DFT results

[r2SCAN meta-GGA] Ga2Ta2Hf [P4/mbm]: states at the Fermi level per eV per atom of its element (Hf 5d) = 0.64, states at the Fermi level per eV per atom of its element (Ta 5d) = 0.78, states at the Fermi level per eV per atom of its element (Ga 4s) = 0.006, states at the Fermi level per eV per atom of its element (Ga 4p) = 0.090
[r2SCAN meta-GGA] SnPdRhNi [I-4m2]: sizes of spin moments (with spin-orbit coupling, Ni) = 0.77 μB, sizes of spin moments (with spin-orbit coupling, Rh) = 0.18 μB
[r2SCAN meta-GGA] Al4Ga3ZnSr2 [P-4m2]: resistivity times mean free path along worst axis = 99.9 ×10⁻¹⁶ Ω m²
[r2SCAN meta-GGA] AlMgYS4 [Imma]: field gradient Vzz (Y) = 3.45 ×10²¹ V/m², field gradient's asymmetry (Y) = 0.05, field gradient Vzz (Mg) = 0.53 ×10²¹ V/m², field gradient's asymmetry (Mg) = 0.01, quadrupole coupling size (Mg) = 2.55 MHz, highest NQR line (Mg) = 0.765 MHz
[r2SCAN meta-GGA] La6CoIr2Pd [R3]: nearest neighbours (La–Co) = 2.76 Å, nearest neighbours (La–Ir) = 2.90 Å, nearest neighbours (La–Pd) = 2.98 Å
[r2SCAN meta-GGA] Sn3Pd12Hf [P4/mmm] (remark: metallic, and in good metals electrons carry most of the heat): bulk over shear modulus = 2.51, longitudinal sound speed = 4.73 km/s, transverse sound speed = 2.41 km/s, mean sound speed = 2.70 km/s, Debye temperature = 320 K, minimum lattice thermal conductivity = 0.84 W/(m K)
[r2SCAN meta-GGA] Ga3CoEr8 [P63mc]: states at the Fermi level = 0.049 per eV per atom
[r2SCAN meta-GGA] Al8Mn4Nd [I4/mmm] (remark: metallic, and in good metals electrons carry most of the heat): bulk over shear modulus = 1.19, longitudinal sound speed = 6.48 km/s, transverse sound speed = 4.08 km/s, mean sound speed = 4.49 km/s, Debye temperature = 532 K, minimum lattice thermal conductivity = 1.3 W/(m K)